[r²SCAN+U] Cu16Mg7FeO32 [C2]: density = 4.66 g/cm³, energy above competing phases = 110 meV/atom, states at Fermi level = 0.08 per eV per atom